| Compound | Symmetry | Functional | Result |
|---|---|---|---|
| RbPrW2O8 | C2/c | r²SCAN | nearest neighbours (W–O) 1.77 Å; nearest neighbours (Pr–O) 2.41 Å; nearest neighbours (Rb–O) 2.94 Å |
| (SCl3)(AsF6) | P212121 | r2SCAN+rVV10 | nearest neighbours (As–F) 1.73 Å; nearest neighbours (S–Cl) 1.98 Å |
| LiMg2InTe4 | I-42m | r2SCAN+rVV10 | nearest neighbours (Li–Te) 2.75 Å; nearest neighbours (Mg–Te) 2.79 Å; nearest neighbours (In–Te) 2.80 Å |
| BaMg3(P2O7)2 | P21/c | r²SCAN | nearest neighbours (P–O) 1.51 Å; nearest neighbours (Mg–O) 2.06 Å; nearest neighbours (Ba–O) 2.71 Å |
| CaZnZr2N4 | Cmcm | r²SCAN | nearest neighbours (Zn–N) 1.96 Å; nearest neighbours (Zr–N) 2.12 Å; nearest neighbours (Ca–N) 2.41 Å |
| La12Co5Ge | Immm | r²SCAN | nearest neighbours (La–Co) 2.52 Å; nearest neighbours (La–Ge) 3.45 Å |
| Rb4Ge3B6O17 | Cc | r²SCAN | nearest neighbours (B–O) 1.35 Å; nearest neighbours (Ge–O) 1.73 Å; nearest neighbours (Rb–O) 2.90 Å |
| MgCu3Zn2 | P63/mmc | r²SCAN | nearest neighbours (Cu–Zn) 2.44 Å; nearest neighbours (Mg–Cu) 2.72 Å |
| AsP2 | C2/m | r2SCAN+rVV10 | nearest neighbours (P–P) 2.21 Å; nearest neighbours (As–P) 2.35 Å |
| Np2O4F | R-3m | r²SCAN | nearest neighbours (Np–O) 2.24 Å; nearest neighbours (Np–F) 2.27 Å |
| Sc2Rh6B | Fm-3m | r²SCAN | nearest neighbours (Rh–B) 2.06 Å; nearest neighbours (Sc–Rh) 2.82 Å |
| CaBi2S4 | Pnma | r2SCAN+rVV10 | nearest neighbours (Bi–S) 2.67 Å; nearest neighbours (Ca–S) 2.90 Å |
| PtCu5 | C2/m | r²SCAN | nearest neighbours (Cu–Cu) 2.52 Å; nearest neighbours (Pt–Cu) 2.58 Å |
| Rb8O5 | C2/m | r2SCAN+rVV10 | nearest neighbours (Rb–O) 2.65 Å |
| K3PuSi2O7 | Cmcm | r2SCAN+U | nearest neighbours (Si–O) 1.62 Å; nearest neighbours (Pu–O) 2.36 Å; nearest neighbours (K–O) 2.75 Å |
| ScCuIn | P-62m | r²SCAN | nearest neighbours (Cu–In) 2.65 Å; nearest neighbours (Sc–Cu) 2.86 Å |